First-principles data

Formula & Space group & Case & Method & Remark & Defect formation energy [eV] \\
\hline
cubic NbCa6O8 & Fm-3m, #225 & neutral O_i, 30-atom cell, from the pure elements & DFT-PBEsol & - & -2.5 \\
Au2Cu3InSn6 & P-3m1 & neutral Sn vacancy (site 2 of 3), 36-atom cell, from the pure elements & r2SCAN+SOC & doubtful: it includes the strain energy of another functional's geometry & 1.1 \\
rhombohedral HgCd2Se3 & R3, #146 & neutral Va_Cd (site 2 of 2), 24-atom cell, from the pure elements & MACE-MPA-0 (machine-learned potential) & - & 2.4 \\
tetragonal Al8Ni & I4/mmm, #139 & neutral Va_Al (next to 10 Al and 2 Ni), 27-atom cell, Ni-rich & DFT-PBEsol & doubtful & 0.6 \\